Calculated properties

| compound | symmetry | case | method | remark | result | lab value |
|---|---|---|---|---|---|---|
| Ba2MgAl2As4 | C2/m | - | GGA-PBEsol | - | volume 24.9 Å³ per atom | - |
| Ca2PdAuP2 | P-6m2 | - | GGA-PBEsol | - | bulk modulus K 84 GPa | - |
| Li2SnGeSe4 | Cm | - | HSE06 | - | volume 25.0 Å³ per atom | - |
| In2AlGaSe6 | P1 | at a pressure of 2 GPa | r2SCAN+D3(BJ)-ATM | - | volume 25.6 Å³ per atom | - |
| AlNbO4 | F-43m | - | LDA | without LO-TO splitting | top zone-centre optical mode 1045 cm⁻¹ | - |
| ZrGe2O6 | P-31m | [11-20]–[0001] shear strain: +2.25% | GGA-PBEsol | - | frequency of the lowest Γ-point optical mode (negative values denote imaginary frequencies) 172.1 cm⁻¹; orientationally averaged electronic relative permittivity ε_r,∞ 4.713; n_∞ (orientational average) 2.171 | - |
| ScZrN2 | P4/mmm | -0.5% uniaxial strain along [110] | r²SCAN | - | frequency of the lowest Γ-point optical mode (negative values denote imaginary frequencies) 244.0 cm⁻¹ | - |
| TiNb4 | R-3m | - | OFR2 | - | DOS within ~0.2 eV of E_F 1.484 states/eV per atom | - |
| TiNiIrSn | I-4m2 | - | SevenNet-0 (machine-learned potential) | - | heat of formation -0.53 eV atom⁻¹ | - |
| GeSiN2O | Cm | - | r²SCAN | - | volume 12.8 Å³ per atom | - |
| ScCu4In | F-43m | +1.6% uniaxial strain along [001] | HSE06 | without LO-TO splitting | top zone-centre optical mode 289 cm⁻¹ | - |
| Ta2CrRuN2 | P4mm | - | r²SCAN | - | DOS within ~0.4 eV of E_F 0.677 states/eV per atom; highest zone-center phonon frequency of the computed cell 613.8 cm⁻¹; energy relative to the composition-weighted average of TaCrN and TaRuN in their P4/nmm forms 17.85 meV/atom | - |
| Sc4SeS3Cl4 | Fmm2 | - | HSE06+D3 | - | D_calc 2.852 g/cm³; average nearest-neighbor distance 2.529 Å; lattice constant a 7.389 Å; b-axis length 10.31 Å; unit-cell parameter c 15.18 Å; average distance between S and its 4 nearest neighbours 2.577 Å | - |
| ScAgOSe | P4/nmm | - | GGA-PBEsol | - | calculated band gap 1.06 eV | - |
| CdSe | P42/mnm | +3.6% shear strain between [110] and [001] | TASK | - | calculated minimum vertical band gap 2.095 eV | unstrained CdSe (hexagonal, P63mc): band gap 1.7 eV |
| Sc2AgGa3 | P3m1 | - | PET-OMat-S (machine-learned potential) | without LO-TO splitting | top zone-centre optical mode 236 cm⁻¹ | - |
| LuAu4Sn | P6/mmm | - | GGA-PBEsol | - | heat of formation -0.43 eV atom⁻¹ | - |
| TiNbSi3C5 | P3m1 | - | HSE06 | - | heat of formation -0.06 eV atom⁻¹ | - |
| Hf3VN4 | P-6m2 | fixed Hf3NbN4 cell | GGA-PBEsol | - | DOS within ~0.2 eV of E_F 0.530 states/eV per atom | - |
| palmierite-type Sr3V2O8 | - | - | r²SCAN | without LO-TO splitting | top zone-centre optical mode 900 cm⁻¹ | - |
| Pd3Zn | Pm-3m | - | LDA | - | DOS within ~0.2 eV of E_F 0.987 states/eV per atom; mean carrier speed at the Fermi energy 3.732 10⁵ m/s | - |
| LiFeO6Cl | P312 | - | HSE06 | - | frequency of the lowest Γ-point optical mode (negative values denote imaginary frequencies) 175.9 cm⁻¹ | - |
| Zr2GeTiO8 | I-4 | - | N12 | - | volume 10.4 Å³ per atom | - |
| Sc2NiZn | Fm-3m | - | GGA-PBEsol | - | DOS within ~0.2 eV of E_F 0.658 states/eV per atom; mean carrier speed at the Fermi energy 4.137 10⁵ m/s; Voigt–Reuss–Hill shear modulus 42.09 GPa; Young's modulus (Voigt–Reuss–Hill average) 110.8 GPa; C11 147.5 GPa; C12 76.85 GPa | - |
| PtAl7 | P-1 | - | HSE06 | - | DOS within ~0.2 eV of E_F 0.282 states/eV per atom | - |
| Pb3Hg2SSe4 | R3m | - | r²SCAN | - | calculated band gap 0.42 eV | - |
| Ti3Pd5 | P4/mmm | under biaxial strain of -1.6% in the (110) plane | PET-MAD-S 1.6 (machine-learned potential) | - | frequency of the lowest Γ-point optical mode (negative values denote imaginary frequencies) 59.82 cm⁻¹ | - |
| BaCu2HfS4 | I222 | +2.4% [100] uniaxial strain | evGW0@r2SCAN | - | calculated band gap 2.28 eV | - |
| Hf2ZnGa5 | Cmmm | - | r²SCAN | - | volume 16.8 Å³ per atom | - |
| ScAlN2 | Pmm2 | - | r²SCAN | - | heat of formation -1.70 eV atom⁻¹ | - |
| NbW2Si6 | C222 | - | GGA-PBEsol | - | DOS within ~0.2 eV of E_F 0.244 states/eV per atom; Voigt–Reuss–Hill shear modulus 163.1 GPa; Young's modulus (Voigt–Reuss–Hill average) 391.6 GPa; isotropic Poisson ratio (VRH) 0.201; polycrystalline longitudinal elastic wave velocity v_l 7.151 km/s; polycrystalline transverse sound velocity 4.375 km/s | - |
| ZrNi4Ag | F-43m | under biaxial strain of +1.2% in the (001) plane | r²SCAN | - | DOS within ~0.2 eV of E_F 0.626 states/eV per atom; isotropically averaged Drude plasma energy 3.630 eV; basal-plane Drude plasma energy ħω_p 3.595 eV; Drude ħω_p (c-axis component) 3.698 eV; direction-averaged ρλ 12.57 10⁻¹⁶ Ω m²; in-plane ρλ product 12.73 10⁻¹⁶ Ω m² | - |